We ran r²SCAN+rVV10 on the band of the O-C stretch of CH3 bonded to O (one mode per cell) at the reacting site after the step O-H* + SiMe3(OMe) → O-SiMe2(OMe)* + CH4 on α-cristobalite SiO2(101) with 4.9 single silanols per nm² (1.6 nm² cell) (remark: not checked against measurements; the product may have lower forms) and found that its out-of-plane IR intensity per cell is 61 km/mol.
When the band of the antisymmetric deformation of GeH3 bonded to Si (mixed with the antisymmetric deformation of GeH3 bonded to Sn; 2 modes per cell) at the reacting site after the step Ge2H6(g) → GeH3* + GeH3* (at the two atoms of one dimer (bare Si and bare Sn)) on H/Si(001)-(2×1) (fully covered apart from the reacting sites) (2.4 nm² cell) is calculated with DFT-PBEsol (remark: not checked against measurements; the product may have lower forms), the out-of-plane IR intensity per cell is 3.4 km/mol.
When the band of the antisymmetric deformation of CH3 bonded to N (mixed with the antisymmetric deformation of CH3 bonded to C; scissor of CH2 bonded to C and N; 5 modes per cell) at the reacting site before the step N-Hf(NH2)(NEtMe)2* + NH3 → N-Hf(NH2)2(NEtMe)* + HNEtMe (earlier: Hf(NEtMe)4 binds at N-H and loses NEtMe as HNEtMe, then NH3 replaces the grafted group's NEtMe with NH2, releasing HNEtMe) on β-Si₃N₄(0001) with NH₂ and NH coverages of 6.0 and 6.0 nm⁻² (1.5 nm² cell) is calculated with DFT-PBEsol (remark: not checked against measurements; rough, from few k-points), the per-cell infrared absorption intensity summed over x and y in the surface plane is 21 km/mol.